DFT results

## amorphous SiO₂ with 4.1 OH per 100 Å² of surface, reaction O-H* + Ru(EtCp)2 → O-Ru(EtCp)* + EtCpH (Ru(EtCp)2 = bis(ethylcyclopentadienyl)ruthenium) at a full inhibitor layer of trimethoxy(phenyl)silane (bound by SiPh(OMe)3 + H* → SiC8H11O2* + CH4O; 2.1 per nm²), less one molecule per cell,, surface cell area 1.45 nm²
optB88-vdW//r2SCAN+rVV10 results
remark: not checked against measurements; one patch of a glass that a learned potential made; the reference layer relaxed to a lower form; the slab has a lower form
transition-state energy (relative to the separated reactants): 0.49 eV
activation barrier (from the adsorbed state): 1.76 eV
reaction energy (from the separated reactants to the adsorbed products): -0.10 eV
reaction energy (from the separated reactants to the separated products): 1.79 eV